Simulation summary

compound  symmetry  system  functional  remark  result
clean (111) surface of copper  -  C atom (bonded to 3 H and C; one of 6 alike) of intact adsorbed W(NtBu)2(NMe2)2, θ = 0.67 nm⁻²  PBEsol ΔSCF on r²SCAN+rVV10 geometries  its lab check passed, but had no case like this; the hole is probably overscreened in this small cell; a charge-transfer final state, so the main line may lie higher  C 1s core-level binding energy (CLBE, Fermi-level reference, aligned to one measured peak) 285.18 eV
transition state for the oxidative addition reaction RhCl3 + HBr → RhHBrCl3 in the gas phase  -  S = 1 pathway  ωB97X-D3(BJ)  -  breaking bromine–hydrogen bond distance 1.91 Å; Br–H Mayer BO (bond being broken) 0.29; distance between the Rh and Br atoms of the bond being made 2.39 Å; Mayer bond order of the incipient Rh···Br bond 0.82; distance between the Rh and H atoms of the bond being made 1.55 Å; Mayer bond order of the incipient Rh···H bond 0.67
galena (lead sulphide)  -  La_Pb  r²SCAN+rVV10 with HSE06 band edges + a hydrogenic model with r²SCAN's band mass  spin-orbit coupling matters here, and is left out; less sure for a partly filled d or f shell; this method missed its lab check  charge-state transition level (+1/0) referenced to the VBM 0.80 eV; charge-state transition level (+1/0) under the CBM 0.00 eV
amorphous SiO2 with a surface OH concentration of 4.1 per nm²  -  reaction O-H* + O-SiMe2Cl* → (O)2SiMe2* + HCl (later ligand exchange; following O-H* + SiMe2Cl2 → O-SiMe2Cl* + HCl; the grafted Si is bonded to one O of the surface), surface supercell of 1.45 nm²  RPBE//r²SCAN+rVV10  r2SCAN+rVV10 missed its lab check on barriers; one patch of a glass that a learned potential made  activation energy 1.35 eV; reverse activation barrier measured from the adsorbed final state 1.10 eV
(001) silicon with HfO2 over an interlayer of SiO2  -  O atom (bonded to 3 Hf at 2.05 to 2.08 Å; 1.4 Å from the defect's centre; 2.6 Å into the amorphous HfO2 from the SiO2/HfO2 interface nearest the channel's upper face) at an O vacancy (charge 0; 1.6 Å into the amorphous HfO2 from the SiO2/HfO2 interface nearest the channel's upper face) in a stack  HSE06 ΔSCF  atoms' shifts narrowly missed their lab check; one small model of the interface; atoms move off their sites; the defect has rebonded away from its first site  defect-induced shift in the O 1s binding energy of the same atom -0.02 eV
a-In–Ga–Zn–O with cation ratio In:Ga:Zn = 1:3:6  -  O atom (bonded to 1 In, 2 Ga and 1 Zn; 3.11 Å from the defect) at an O vacancy (charge 0; the missing O was bonded to 2 Ga and 1 Zn; nearest metals Ga at 1.5 Å, Ga at 1.6 Å, Zn at 2.4 Å, Ga at 3.3 Å and Zn at 3.5 Å)  LAK on r²SCAN geometries  such values missed their lab check; a learned potential made the glass  ¹⁷O QCC (C_Q) -2.57 MHz
(110) surface of silicon with every outermost atom terminated by a single hydrogen atom  -  etch step (*Si)Si(OH)3 + HF(g) → *SiH + SiF(OH)3(g) (HF breaking the last Si-Si back bond; once the site has reacted with 2 H2O), in-plane cell area of 1.25 nm²  transition-state theory on HSE06-D3(BJ)//r²SCAN+rVV10 with a CCSD(T) cluster correction  r2SCAN+rVV10 missed its lab check on barriers  log10 reaction rate (s⁻¹ per free site, from gas, 1 Torr, 25 °C) -21.2; log10 reaction rate (s⁻¹ per free site, from gas, 1 Torr, 250 °C) -11.0; log10 reaction rate (s⁻¹ per free site, from gas, 1 Torr, 600 °C) -5.5; base-10 logarithm of the first-order rate constant in s⁻¹ for reaction of the adsorbed reactant at 25 °C -17.8; base-10 logarithm of the first-order rate constant in s⁻¹ for reaction of the adsorbed reactant at 250 °C -4.9; base-10 logarithm of the first-order rate constant in s⁻¹ for reaction of the adsorbed reactant at 600 °C 2.0
amorphous In-Ga-Zn oxide (In:Ga:Zn = 5:1:6)  -  O atom (bonded to 3 In and 1 Ga; 3.58 Å from the defect) at an O vacancy holding two H (charge 0; as two H on metals; the missing O was bonded to 1 In and 2 Zn; nearest metals Zn at 1.9 Å, In at 2.1 Å, Zn at 2.1 Å, Zn at 2.8 Å and Zn at 3.0 Å)  LAK on r²SCAN geometries  such values missed their lab check; a learned potential made the glass; includes a lasting rearrangement of the glass  ¹⁷O QCC (C_Q) -1.71 MHz
a-HfO2 (6.7 OH/nm²) with 1.7 HCl/nm² adsorbed  -  reaction HCl(g) → HCl(surface, split or whole), cell area 1.20 nm²  (RPA+rSE)@PBEsol//r²SCAN+rVV10  not checked against measurements; a rebuilt layer, which a real surface needn't reach; one patch of a glass that a learned potential made; rSE may overbind here  mean differential reaction energy over the range from zero to this coverage -1.49 eV
reduced-density amorphous InGaZnO4 (ρ = 5.53 g cm⁻³)  -  Zn atom (neighbours O at 1.91, 1.99 and 2.06 Å; H at 1.63 Å; nearest metal Zn at 2.71 Å; 1.63 Å from the defect) at an O vacancy holding one H (charge -1; as H on metal; the missing O was bonded to 3 In and 1 Zn; nearest metals Zn at 2.1 Å, In at 2.3 Å, In at 2.5 Å, In at 2.5 Å and In at 2.8 Å)  LAK ΔSCF on r²SCAN geometries  not checked against measurements; a learned potential made the glass; it may ionize in a larger cell; metals trap two of the electrons, and in HSE06 such forms are almost never as stable as charge +1; without the cell's charged background, about 0.2 eV higher per unit of positive charge  Zn 2p core-level binding energy shift relative to the Zn average in the defect-free film 0.27 eV
rutile TiO2  P42/mnm  Tc on Ti's site, net spin 0 μB at charge +3 and 1 μB at charge +2  r²SCAN + one-dimensional multiphonon theory with HSE06 coupling  depends on the cell's size; other routes probably dominate; such values missed their lab check badly, and real capture can be far faster  electron capture cross section by direct multiphonon emission at room temperature for the defect in charge state +3 8.5e-18 cm²
zinc-blende GaP  F-43m  Mn on Ga's site, charge 0, spin 2, about C3v symmetry, nucleus: P with 3 Ga at 2.35 to 2.37 Å and 1 Mn at 2.42 Å, 2.42 Å from the atom with the most spin  PBEsol on HSE06 geometries  rough, as it's sensitive to the k-mesh; the isotropic part lacks core polarization; in a test radical the isotropic part was over 25% off the all-electron value  ³¹P Fermi contact hyperfine constant -14.1 MHz; ³¹P anisotropic hyperfine coupling constant b (A∥ = a + 2b) -9.71 MHz
gaseous FeMn2(CO)14  -  from the crystalline phase in C2/m with Z_prim = 2  rev-vdW-DF2  -  dipole moment μ 0.00 D; smallest harmonic vibrational wavenumber ν̃_min 30 cm^-1; average Mn-C bond distance 1.832 Å; average Fe-C bond distance 1.795 Å; average Fe-Mn bond distance 2.821 Å
gas-phase ligand-exchange reaction WH3Cl3 + SiH4 → WH4Cl2 + SiH3Cl  -  -  r²SCAN-D4//ωB97X-D3(BJ)  not checked against measurements  enthalpy change from reactants to products at 298 K 28.1 kJ/mol
amorphous InZnO_x (In/Zn = 5/1)  -  Zn atom (bonded to 4 O at 1.85 to 2.00 Å), quenched structure 4, no defects  HSE06 on r²SCAN geometries  such values missed their lab check; a learned potential made the glass  electric quadrupole interaction constant C_Q(⁶⁷Zn) 24.6 MHz
Cd-substituted 4H-SiC (P63mc, 2.78% of Si atoms replaced, dopant density 1.3×10²¹ cm⁻³)  -  r2SCAN cell dimensions of the dopant-free crystal, periodic neutral dopants, h site 4-fold coordinated by C, local point group 3m, spin-orbit effects excluded  HSE06 on r²SCAN geometries  not checked against measurements; another form is close in energy, and other methods may prefer it; the valence band edge is ill-defined  dopant-induced shift ΔE of the lowest-lying sublevel of the majority-spin valence-band edge -0.247 eV; share of the majority-spin VBM spectral weight carried by the lowest split level 55 %; change in energy with doping of the next-to-lowest level split from the top of the valence band, for majority spin 0.311 eV; spectral weight of the second-lowest VBM-derived level (majority spin) 39 %
H_i near the SiO2/Al0.25Ga0.75N interface, both polar faces of Al0.25Ga0.75N  -  0.0 Å into the amorphous SiO2 from interface 2, the N face, (000-1), of Al0.25Ga0.75N against SiO2, bonded to 1 O at charge +1, bonded to 1 N at charge -1  hybrid DFT (HSE06)  one site in one model; the H stays a proton, with its electrons on the stack's own atoms; this method missed its lab check  A_iso(69Ga) of the atom with the highest spin population, q = 0 5374.2 MHz
a-In–Ga–Zn–O with cation ratio In:Ga:Zn = 1:1:4  -  O atom (bonded to 1 Ga and 3 Zn at 1.90 to 2.25 Å), quenched structure 5, no defects  HSE06 on r²SCAN geometries  such values missed their lab check; a learned potential made the glass; the sign means little, as η is near 1  ¹⁷O QCC (C_Q) -3.09 MHz
the gas-phase dissociative electron attachment e⁻ + TeMe(OtBu) → TeMe + OtBu⁻  -  -  CCSD(T)//ωB97X-D3(BJ)  not checked against measurements  thermodynamic energy threshold E_thr at 0 K 0.41 eV
CCHCO* → CHC* + CO* on Pt(111)  -  -  optB88-vdW//rev-vdW-DF2  the same calculation in rev-vdW-DF2 missed its lab check  activation barrier relative to the adsorbed reactant 0.85 eV
amorphous SiOₓ with x = 1.75 (modelled as Si40O70)  -  reaction Si-Si + HCl → Si-Cl + H-Si of one molecule with one Si-Si bond, at the bond with the lowest transition state found  r²SCAN on r²SCAN+rVV10 geometries  barely checked against measurements; the glass is a bond-switching model; probably about 0.2 eV too low, to judge by coupled cluster on molecules  energy barrier relative to the most stable pre-reaction complex at the bond 1.42 eV
pristine (0001) face of the α polymorph of Al2O3  -  ordered monolayer of the carboxylic acid C7HF5O2 (R-COOH → RCOO* + H*, R = pentafluorophenyl, H* on a surface anion)  rev-vdW-DF2  not checked against measurements; a small difference, which magnifies errors; at one density or more, a surface atom has sunk, which raises the work function, and another form may be as low  reaction energy per additional molecule as coverage goes from 2.04 to 2.56 nm⁻² (negative if favourable) -1.6 eV
vapor-phase abstraction reaction of (ethylcyclopentadienyl)dicarbonylrhodium with NH2 to Rh(cyclo[C(CH2CH2)CHCHCHCH])(CO)2 + NH3  -  -  ωB97X-D3(BJ)  -  Hirshfeld charge q(Rh) in the first product 0.21 e; newly formed N–H bond distance in product 2 1.01 Å; BO_Mayer(N–H) of the new bond in product 2 1.00; q(N) (Hirshfeld, second product) -0.33 e
reaction Sc(MeCp)3* → Sc(MeCp)2* + (MeCp)* on Al/Sc-terminated Al3Sc(111) precovered with 15.3 Al per nm²  -  A = 2.03 nm²  harmonic transition-state theory on optB88-vdW//rev-vdW-DF2  the same calculation in rev-vdW-DF2 missed its lab check on clean surfaces' barriers; the barrier may be too high, as the path starts above the reactants' lowest state; only an estimate, as no saddle converged; may be too fast, as any rise to the separated fragments isn't counted  log10 of the reaction probability per incident gas molecule at 300 °C -2.5